The reaction SiH3CH3(g) → SiH2CH3* + H* (dissociative adsorption; SiH2CH3 goes to the Sn atom and H to the Ge atom) at neighbouring atoms of two dimers in one row (bare Ge and bare Sn) on clean Ge(001) 2×1 (in-plane supercell area 2.56 nm²) was studied in HSE06-D3(BJ)//r2SCAN+rVV10 (remark: not checked against measurements), where its pre-reaction adsorption energy, negative when bound equals -0.64 eV and its reaction energy from separated reactants to product equals -1.12 eV. Within HSE06-D3(BJ)//r2SCAN+rVV10 with a CCSD(T) cluster correction, the reaction GeH4(g) → GeH3* + H* (dissociative adsorption) at two bonded surface atoms (bare Ge and bare Ge) on Ge(110) surface with all other surface sites capped by H (in-plane supercell area 1.36 nm²) (remark: not checked against measurements) is found to have a pre-reaction adsorption energy, negative when bound of -0.35 eV and a reaction energy from separated reactants to product of -1.89 eV. Within HSE06-D3(BJ)//r2SCAN+rVV10, the reaction AsCl3(g) → AsCl2* + Cl* (dissociative adsorption) at the two atoms of one dimer (bare Si and bare Si) on otherwise H-covered Si(001) with a (2×1) reconstruction (in-plane supercell area 2.36 nm²) (remark: not checked against measurements) is found to have a pre-reaction adsorption energy, negative when bound of -0.66 eV and a reaction energy from separated reactants to product of -3.30 eV. The ligand transfer Cl* + CH3COOH → CH3COO* + HCl, which hands CH3COO to a top Hf atom (originally bonded to 4 O and 3 Cl) on m-HfO2(-111) chlorinated to 9.2 Cl per nm² (1.31 nm² slab cell) was studied in RPBE//r2SCAN+rVV10 (remark: not checked against measurements; includes the strain of a crowded layer), where its binding energy of the reactant on the surface before reaction (negative if bound) equals 0.34 eV and its ΔE_rxn (separated reactants → separated products, lowest-energy surface configuration found) equals -0.09 eV. The etch step (*N)2SiF2 + CHF3(g) → (*N)SiF3 + *N(CHF2) (CHF3 breaking the Si-N back bond; once the site has reacted with 1 HF) on amorphous Si3N4 with 4.3 F and 4.3 NH per nm² (at the Si that starts bonded to F at 1.58, F at 1.58, N at 1.72 and N at 1.74 Å, whose 1.72 Å bond breaks, 1.16 nm² cell) was studied in HSE06-D3(BJ)//r2SCAN+rVV10 (remark: not checked against measurements; one patch of a glass that a learned potential made; one site of one small amorphous model; the surface is metastable, as it has a lower form), where its initial-state adsorption energy E_ad (negative for binding) equals -0.35 eV and its product energy relative to the separated reactants at the best site found equals -0.89 eV. Within HSE06-D3(BJ)//r2SCAN+rVV10, the reaction Ru(chd)(CO)3 → Ru(chd)(CO)2* + CO (neutral ligand's displacement; chd = 1,3-cyclohexadiene) on α-cristobalite SiO2(101) with single silanols (one OH per surface Si) at 4.9 per nm² (in-plane supercell area 1.63 nm²) (remark: not checked against measurements) is found to have a pre-reaction adsorption energy, negative when bound of -0.71 eV, a ΔE_rxn from the separated reactants to the separated products of 0.84 eV, an energy change from the separated reactants to the separated products, at the energetically preferred site found of 0.67 eV, a reaction energy from separated reactants to adsorbed products, before desorption of 0.64 eV and a desorption energy of the volatile product of 0.20 eV. The etch step (*GeH)(*Si)2SiF + HF(g) → (*GeH)(*Si)SiF2 + *SiH (HF breaking the Si-Si back bond) on (2×1)-reconstructed Si0.5Ge0.5(100) surface with each dimer atom terminated by one hydrogen atom (Si site with initial bond lengths Si–F 1.62 Å, Si–Si 2.35 and 2.36 Å, Si–Ge 2.46 Å, cleavage of the 2.36 Å bond, 1.22 nm² surface cell) was studied in r2SCAN+rVV10 (remark: not checked against measurements; one random arrangement of the alloy), where its initial-state adsorption energy E_ad (negative for binding) equals -0.40 eV and its product energy relative to the separated reactants equals -0.98 eV. The reaction SiMe3(NMe2) → SiMe3* + NMe2* (dissociative adsorption) on bare rutile SnO2(110) (in-plane supercell area 1.29 nm²) was studied in HSE06-D3(BJ)//r2SCAN+rVV10 (remark: not checked against measurements; sensitive to the slab's thickness), where its pre-reaction adsorption energy, negative when bound equals -1.82 eV.